With rev-vdW-DF2, we obtain for the band of the O-H stretch of weakly hydrogen-bonded OH bonded to Si (the lower in wavenumber of 2 such; one mode per cell) at the reacting site before the step Hf-O-H* + TiCl4 → Hf-O-TiCl3* + HCl (earlier: HfCl4 binds at O-H and loses Cl as HCl, then H2O replaces the grafted group's Cl with OH, releasing HCl (three times)) on α-cristobalite SiO2(101) with 4.9 single silanols per nm² (1.6 nm² cell) (remark: not checked against measurements) an infrared intensity I_⊥ (per cell, field perpendicular to the surface plane) of 15 km/mol.